DFT results

monoclinic GeSi2N4 (space group Pm, #6), +1.2% biaxial strain in the (100) plane | GFN1-xTB (tight binding) | volume: 12.0 Å³/atom
cubic ZrCa6O8 (space group Fm-3m, #225) | DFT-PBEsol | volume: 14.3 Å³/atom
cubic Pt7Ag (space group Fm-3m, #225) | DFT-PBEsol | volume: 15.1 Å³/atom
monoclinic MgCuS2 (space group C2/m, #12) | PET-OMAD-S (machine-learned potential) | volume: 17.0 Å³/atom